Simulation summary

Compound  Theory  Remark  Result
In impurity occupying Si site 1 in layer 3 of an amorphous Ti0.50(Si,Ge)0.50 contact to Si0.5Ge0.5 (2 Ge and 2 Si neighbors, wide sample 1)  PET-MAD (a learned potential, unrelaxed)  -  E_seg (bulk → site) 0.0509 eV
a Σ5(310) grain boundary in Ir with Si in hole 1  PET-MAD (a learned potential)  -  per-defect segregation energy -0.977 eV; specific grain-boundary energy 0.875 J m⁻²; excess volume ΔV/A 0.777 angstrom
H3Si–AsH2 bond insertion by Ga(CH3)  OrbMol (a learned potential, on PBE0 structures)  -  complex binding energy 9.12 kJ mol⁻¹; energy of reaction -100.61 kJ mol⁻¹
Ge(Si3+ site)-O-Si4+ migration pathway of gallium in Si(110)/SiO2 interface structure A (strain -1.2%, system charge +1, across #1, Si-O-Si = 125 deg)  r2SCAN (VASP, relaxed, arrangements: 3, spin orbit: False, test path: True)  -  ΔE of the hop 1.14 eV; migration barrier height ΔE_m 1.62 eV
oxygen adsorbed on a single atomic layer of platinum on gold (111) subjected to +2% strain  the mean of r2SCAN and BEEF-vdW  -  O adsorption energy at 1/4 ML coverage -1.73 eV; energy of adsorption of additional oxygen from 1/4 up to 1/2 monolayer coverage -1.19 eV; adsorption energy E_ads of the O added between 1/2 and 1 ML 0.0966 eV; adsorbate-induced work function change at 1/4 ML -0.02 eV; frequency of the oxygen vibration normal to the surface at 1/4 ML coverage 348 cm-1; ΔE for exchanging the top two layers in the presence of oxygen 0.40 eV per atom
chemisorbed oxygen on Ir/Re(0001) capped with one monolayer of Re (-2% strain)  r2SCAN (our DFT code)  may be unconverged  adsorbate-induced work function change at 1/4 ML -0.15 eV
a (10-15) grain boundary in Ru with O in hole 1  PET-MAD (a learned potential)  -  per-defect segregation energy -1.84 eV; excess volume ΔV/A 0.427 angstrom
H3Ge–PH2 bond insertion by AlH  OrbMol (a learned potential, on PBE0 structures)  -  complex binding energy 5.18 kJ mol⁻¹; barrier to insertion 119.07 kJ mol⁻¹; energy of reaction -144.92 kJ mol⁻¹